{"compound": "Ag4IClBr2", "space_group": "I-4", "method": "PET-OMat-S (machine-learned potential)", "elastic stiffness constant C44 [GPa]": 7.45, "Hill-averaged Poisson ratio": 0.420, "polycrystalline P-wave velocity [km/s]": 2.624, "speed of sound (shear waves, polycrystal) [km/s]": 0.973, "Debye temperature Θ_D from the average sound velocity [K]": 104.0}
{"compound": "YHfB4", "space_group": "P6/mmm", "method": "PET-OMat-S (machine-learned potential)", "elastic stiffness constant C44 [GPa]": 208.7, "Hill-averaged Poisson ratio": 0.122, "polycrystalline P-wave velocity [km/s]": 7.659, "speed of sound (shear waves, polycrystal) [km/s]": 5.026, "Debye temperature Θ_D from the average sound velocity [K]": 738.7}
{"compound": "ZrTiSi", "space_group": "P-62m", "method": "PET-OMat-S (machine-learned potential)", "elastic stiffness constant C44 [GPa]": 91.01, "Hill-averaged Poisson ratio": 0.268, "polycrystalline P-wave velocity [km/s]": 6.508, "speed of sound (shear waves, polycrystal) [km/s]": 3.666, "Debye temperature Θ_D from the average sound velocity [K]": 466.2}
{"compound": "ZrZnBi", "space_group": "I4/mmm", "method": "PET-OMat-S (machine-learned potential)", "elastic stiffness constant C44 [GPa]": 33.97, "Hill-averaged Poisson ratio": 0.318, "polycrystalline P-wave velocity [km/s]": 3.299, "speed of sound (shear waves, polycrystal) [km/s]": 1.705, "Debye temperature Θ_D from the average sound velocity [K]": 199.4}
{"compound": "In3Al2SbAs4", "space_group": "R3m", "method": "PBEsol", "elastic stiffness constant C44 [GPa]": 24.01, "Hill-averaged Poisson ratio": 0.295, "H_V (empirical estimate) [GPa]": 4.093, "polycrystalline P-wave velocity [km/s]": 4.310, "speed of sound (shear waves, polycrystal) [km/s]": 2.325, "Debye temperature Θ_D from the average sound velocity [K]": 257.1}
{"compound": "B2 LiHg", "method": "PBEsol", "elastic stiffness constant C44 [GPa]": 32.09, "Hill-averaged Poisson ratio": 0.285, "polycrystalline P-wave velocity [km/s]": 2.576, "speed of sound (shear waves, polycrystal) [km/s]": 1.413, "Debye temperature Θ_D from the average sound velocity [K]": 181.1}
{"compound": "SrAg2SeTe", "space_group": "P3m1", "method": "PET-OMAD-S (machine-learned potential)", "elastic stiffness constant C44 [GPa]": 3.34, "Hill-averaged Poisson ratio": 0.406}
{"compound": "ScAgCuIn", "space_group": "F-43m", "method": "HISS", "elastic stiffness constant C44 [GPa]": 71.06, "Hill-averaged Poisson ratio": 0.319}
{"compound": "scandium oxyorthosilicate (Sc2SiO5)", "space_group": "I4_1/amd", "method": "PET-MAD-S 1.6 (machine-learned potential)", "elastic stiffness constant C44 [GPa]": 94.73, "Hill-averaged Poisson ratio": 0.274, "polycrystalline P-wave velocity [km/s]": 9.466, "speed of sound (shear waves, polycrystal) [km/s]": 5.285, "Debye temperature Θ_D from the average sound velocity [K]": 756.7}
{"compound": "Fe2Co3Mn", "space_group": "P4mm", "method": "SevenNet-0 (machine-learned potential)", "elastic stiffness constant C44 [GPa]": 159.8, "Hill-averaged Poisson ratio": 0.252, "polycrystalline P-wave velocity [km/s]": 5.753, "speed of sound (shear waves, polycrystal) [km/s]": 3.315, "Debye temperature Θ_D from the average sound velocity [K]": 497.2}
{"compound": "Al3As2Sb", "space_group": "P3m1", "method": "PET-MAD-S 1.6 (machine-learned potential)", "elastic stiffness constant C44 [GPa]": 29.19, "Hill-averaged Poisson ratio": 0.265, "H_V (empirical estimate) [GPa]": 5.256, "polycrystalline P-wave velocity [km/s]": 5.283, "speed of sound (shear waves, polycrystal) [km/s]": 2.989, "Debye temperature Θ_D from the average sound velocity [K]": 338.3}
{"compound": "K3Ag3Sb2", "space_group": "R-3m", "method": "PET-MAD-S 1.6 (machine-learned potential)", "elastic stiffness constant C44 [GPa]": 11.37, "Hill-averaged Poisson ratio": 0.295, "polycrystalline P-wave velocity [km/s]": 2.655, "speed of sound (shear waves, polycrystal) [km/s]": 1.432, "Debye temperature Θ_D from the average sound velocity [K]": 151.0}
{"compound": "Ta2NbSiC4", "space_group": "P3m1", "method": "MACE-MPA-0 (machine-learned potential)", "elastic stiffness constant C44 [GPa]": 28.07, "Hill-averaged Poisson ratio": 0.384, "polycrystalline P-wave velocity [km/s]": 5.124, "speed of sound (shear waves, polycrystal) [km/s]": 2.223, "Debye temperature Θ_D from the average sound velocity [K]": 315.7}
{"compound": "InGa2Zn", "space_group": "R-3m", "method": "PET-MAD-S 1.6 (machine-learned potential)", "elastic stiffness constant C44 [GPa]": 14.35, "Hill-averaged Poisson ratio": 0.424, "polycrystalline P-wave velocity [km/s]": 3.060, "speed of sound (shear waves, polycrystal) [km/s]": 1.114, "Debye temperature Θ_D from the average sound velocity [K]": 139.8}
{"compound": "Ba4MgSe5", "space_group": "R-3m", "method": "PET-OMAD-S (machine-learned potential)", "elastic stiffness constant C44 [GPa]": 29.57, "Hill-averaged Poisson ratio": 0.305, "polycrystalline P-wave velocity [km/s]": 3.643, "speed of sound (shear waves, polycrystal) [km/s]": 1.930, "Debye temperature Θ_D from the average sound velocity [K]": 202.6}
{"compound": "SrZn2Bi2", "space_group": "P-3m1", "method": "PET-MAD-S 1.6 (machine-learned potential)", "elastic stiffness constant C44 [GPa]": 5.27, "Hill-averaged Poisson ratio": 0.350, "polycrystalline P-wave velocity [km/s]": 2.770, "speed of sound (shear waves, polycrystal) [km/s]": 1.330, "Debye temperature Θ_D from the average sound velocity [K]": 144.3}
{"compound": "LiPbSeI", "space_group": "R3m", "method": "PET-MAD-S 1.6 (machine-learned potential)", "elastic stiffness constant C44 [GPa]": 14.23, "Hill-averaged Poisson ratio": 0.267, "polycrystalline P-wave velocity [km/s]": 2.721, "speed of sound (shear waves, polycrystal) [km/s]": 1.535, "Debye temperature Θ_D from the average sound velocity [K]": 165.8}
{"compound": "rubidium dibromoiodide (RbIBr2)", "space_group": "P6_3/mmc", "method": "BEEF-vdW", "remark": "doubtful: it relaxed to a cell whose proportions differ from the given one's by over 8%", "elastic stiffness constant C44 [GPa]": -0.78}
{"compound": "Zr2O", "space_group": "P-3m1", "method": "PET-OMAD-S (machine-learned potential)", "elastic stiffness constant C44 [GPa]": 82.48, "Hill-averaged Poisson ratio": 0.285, "polycrystalline P-wave velocity [km/s]": 6.152, "speed of sound (shear waves, polycrystal) [km/s]": 3.373, "Debye temperature Θ_D from the average sound velocity [K]": 448.5}
{"compound": "LaPtSb", "space_group": "F-43m", "method": "r²SCAN", "elastic stiffness constant C44 [GPa]": 17.67, "Hill-averaged Poisson ratio": 0.364, "polycrystalline P-wave velocity [km/s]": 3.700, "speed of sound (shear waves, polycrystal) [km/s]": 1.709, "Debye temperature Θ_D from the average sound velocity [K]": 192.0}
{"compound": "Au2Pd2SnSb", "space_group": "I4mm", "method": "SevenNet-l3i5 (machine-learned potential)", "elastic stiffness constant C44 [GPa]": 17.36, "Hill-averaged Poisson ratio": 0.410, "polycrystalline P-wave velocity [km/s]": 3.214, "speed of sound (shear waves, polycrystal) [km/s]": 1.256, "Debye temperature Θ_D from the average sound velocity [K]": 155.8}
{"compound": "Mg3Y3AuSi2", "space_group": "P-62m", "method": "PET-OMat-S (machine-learned potential)", "elastic stiffness constant C44 [GPa]": 62.66, "Hill-averaged Poisson ratio": 0.227, "polycrystalline P-wave velocity [km/s]": 5.275, "speed of sound (shear waves, polycrystal) [km/s]": 3.137, "Debye temperature Θ_D from the average sound velocity [K]": 370.2}
{"compound": "Mg2HgZnS4", "space_group": "P3m1", "method": "MACE-MPA-0 (machine-learned potential)", "elastic stiffness constant C44 [GPa]": 17.71, "Hill-averaged Poisson ratio": 0.340, "polycrystalline P-wave velocity [km/s]": 4.590, "speed of sound (shear waves, polycrystal) [km/s]": 2.261, "Debye temperature Θ_D from the average sound velocity [K]": 264.3}
{"compound": "In4Al3As2P5", "space_group": "R3m", "method": "PET-OMat-S (machine-learned potential)", "elastic stiffness constant C44 [GPa]": 30.17, "Hill-averaged Poisson ratio": 0.270, "H_V (empirical estimate) [GPa]": 5.196, "polycrystalline P-wave velocity [km/s]": 5.196, "speed of sound (shear waves, polycrystal) [km/s]": 2.915, "Debye temperature Θ_D from the average sound velocity [K]": 331.4}
{"compound": "In6PAs4Sb", "space_group": "P3m1", "method": "PBEsol", "elastic stiffness constant C44 [GPa]": 20.76, "Hill-averaged Poisson ratio": 0.303, "H_V (empirical estimate) [GPa]": 3.708, "polycrystalline P-wave velocity [km/s]": 3.973, "speed of sound (shear waves, polycrystal) [km/s]": 2.113, "Debye temperature Θ_D from the average sound velocity [K]": 229.6}
{"compound": "MgZn2Se3", "space_group": "P-4m2", "method": "PET-OMAD-S (machine-learned potential)", "elastic stiffness constant C44 [GPa]": 26.72, "Hill-averaged Poisson ratio": 0.331, "polycrystalline P-wave velocity [km/s]": 4.277, "speed of sound (shear waves, polycrystal) [km/s]": 2.152, "Debye temperature Θ_D from the average sound velocity [K]": 250.6}
{"compound": "Cd2Fe3Si", "space_group": "R-3m", "method": "SevenNet-0 (machine-learned potential)", "elastic stiffness constant C44 [GPa]": 38.88, "Hill-averaged Poisson ratio": 0.360, "polycrystalline P-wave velocity [km/s]": 4.413, "speed of sound (shear waves, polycrystal) [km/s]": 2.063, "Debye temperature Θ_D from the average sound velocity [K]": 283.4}
{"compound": "defect chalcopyrite zinc gallium telluride", "space_group": "I-4", "method": "PBEsol", "elastic stiffness constant C44 [GPa]": 29.07, "largest normal-mode wavenumber at the simulation cell's Brillouin-zone center [cm-1]": 213.9, "Hill-averaged Poisson ratio": 0.243, "polycrystalline P-wave velocity [km/s]": 3.328, "speed of sound (shear waves, polycrystal) [km/s]": 1.939, "Debye temperature Θ_D from the average sound velocity [K]": 207.1}
{"compound": "Sc2RuFe", "space_group": "P4/mmm", "method": "HSE06", "remark": "doubtful", "elastic stiffness constant C44 [GPa]": 56.10, "Hill-averaged Poisson ratio": 0.262, "polycrystalline P-wave velocity [km/s]": 5.740, "speed of sound (shear waves, polycrystal) [km/s]": 3.260, "Debye temperature Θ_D from the average sound velocity [K]": 418.1}
{"compound": "LiHfPtAl", "space_group": "F-43m", "method": "HSE06", "elastic stiffness constant C44 [GPa]": 121.2, "Hill-averaged Poisson ratio": 0.247, "polycrystalline P-wave velocity [km/s]": 4.973, "speed of sound (shear waves, polycrystal) [km/s]": 2.882, "Debye temperature Θ_D from the average sound velocity [K]": 382.8}
{"compound": "CoNi5", "space_group": "P-62m", "method": "EAM (force field)", "elastic stiffness constant C44 [GPa]": 56.49, "Hill-averaged Poisson ratio": 0.306, "polycrystalline P-wave velocity [km/s]": 5.407, "speed of sound (shear waves, polycrystal) [km/s]": 2.858, "Debye temperature Θ_D from the average sound velocity [K]": 427.7}
{"compound": "TiNb2Ru5Al2", "space_group": "P4/mmm", "method": "MACE-MPA-0 (machine-learned potential)", "elastic stiffness constant C44 [GPa]": 86.01, "Hill-averaged Poisson ratio": 0.316, "polycrystalline P-wave velocity [km/s]": 6.151, "speed of sound (shear waves, polycrystal) [km/s]": 3.190, "Debye temperature Θ_D from the average sound velocity [K]": 433.0}